Crystal; Symmetry; Functional; Formation enthalpy [eV atom⁻¹]
CHfSeZr; P63mc; PET-MAD-S 1.6 (machine-learned potential); -1.38
Hf2P2TeSe; Imm2; r2SCAN meta-GGA; -1.04
YAuO2; R-3m; DFT (PBEsol); -2.30
C3Nb2Ta; P-62c; HSE06 hybrid DFT; -0.18